DFT results

ScGaAl2N4 [P3m1], neutral N vacancy (next to 3 Ga and 1 Sc), 32-atom cell by PBE0 → calculated maximum gap around the Fermi energy 1.229 eV, calculated HOMO-LUMO energy gap ΔEHL 0.000 eV